antiperovskite Er$_{3}$InN by DFT (PBEsol) → shear modulus of elasticity 75 GPa, elastic modulus 180 GPa
La$_{3}$Pd$_{2}$Sn$_{3}$(041) surface [Cmcm] by DFT (r2SCAN) → work function 3.09 eV